Simulation summary

Compound & Space group & Case & experiment & Method & Remark & Result \\
\hline
NaPd$_4$Sn$_4$ & I4/m & - & - & DFT-r2SCAN & - & computed band gap 0.00 eV \\
Mn$_2$Ti$_3$GeO$_{12}$ & Cmm2 & - & - & r2SCAN+U & - & atomic volume 9.9 Å³ per atom \\
Tc$_2$Os$_3$C & P$\bar{3}$m1 & - & - & DFT-r2SCAN & - & formation energy -0.03 eV atom⁻¹ \\
Pb$_2$AlTaO$_6$ (210) & Fm$\bar{3}$m & - & - & DFT-r2SCAN & - & E$_{surf}$ 1.02 J m-2 \\
TlInTe$_2$ & R3m & - & TlInTe2 (I4/mcm): band gap 0.86 eV (indirect) & r2SCAN+rVV10 & - & computed band gap 0.62 eV \\
NF$_3$ & P6$_3$mc & element: F, hole: whole & - & r2SCAN, with a whole hole & - & F K-edge E$_0$ (first inflection, FCH) 687.2 eV; position of the first F K-edge XANES peak (full core hole) 687.6 eV; X-ray absorption cross section at the first maximum of the fluorine K edge in the full-core-hole approximation 2.585 Mb; position of the fluorine K-edge absorption maximum in the full core-hole (FCH) approximation 687.6 eV \\
CdNiPtO$_4$ & P4$_1$22 & temperature: 300, grain: 50 & - & Boltzmann equation in r2SCAN+U & without scattering by spins & average lattice thermal conductivity at 300 K from the Boltzmann transport equation with r2SCAN+U 13.92 W/(m·K); r2SCAN+U BTE phonon thermal conductivity κ$_{ph}$ in the direction of poorest heat conduction at 300 K 13.11 W/(m·K); r2SCAN+U Boltzmann-transport phonon thermal conductivity anisotropy factor (highest/lowest direction) at T = 300 K 1.19; mean phonon thermal conductivity κ$_{ph}$ at 300 K and 50 nm grain size calculated using r2SCAN with a Hubbard U correction 4.5 W/(m·K) \\
LiCa$_7$Y$_2$BiS$_4$F$_{16}$ & I4mm & - & - & r2SCAN+rVV10 & - & mass per unit volume 4.01 g/cc; energy above the convex hull of competing phases 25 meV atom⁻¹; cohesive energy 5.41 eV atom⁻¹ \\
La$_4$Bi$_2$Sb (101) & I$\bar{4}$2d & - & - & DFT-PBEsol & - & E$_{surf}$ 0.92 J m-2 \\
ordered Li$_3$Sn$_{0.5}$Ge$_{0.5}$ & P4/mmm & - & - & DFT-PBEsol & - & net magnetic moment μ 0.00 Bohr magnetons per atom \\
AgCuO$_2$ & R$\bar{3}$m & - & - & r2SCAN+U & - & modulus of rigidity 40 GPa; Young's modulus of elasticity 111 GPa \\
ScTi$_2$Ru$_3$ & P4/mmm & - & - & DFT-r2SCAN & - & atomic volume 15.0 Å³ per atom \\
ordered In$_{0.25}$Ga$_{0.75}$S & P6$_3$/mmc & - & - & DFT-HSE06 & - & computed band gap 2.25 eV \\
La$_2$ZnGaN$_2$ & P4mm & - & - & DFT-r2SCAN & - & atomic volume 18.0 Å³ per atom \\
Pt$_2$In$_2$O$_7$ & Fd$\bar{3}$m & - & - & DFT-HSE06 & - & atomic volume 11.2 Å³ per atom \\
ScSiO2N & P63cm & - & - & DFT-r2SCAN & - & mass per unit volume 4.07 g/cc; cohesive energy 6.54 eV atom⁻¹ \\